Simulation summary

We ran optB88-vdW//rev-vdW-DF2 on *HCOOH → *COOH + *H on CO*-precovered Ru(0001), 5.9 CO* nm⁻² (simulation cell of 1.02 nm² in the surface plane) (remark: not checked against measurements) and found that its reaction energy with each species adsorbed separately is -0.54 eV.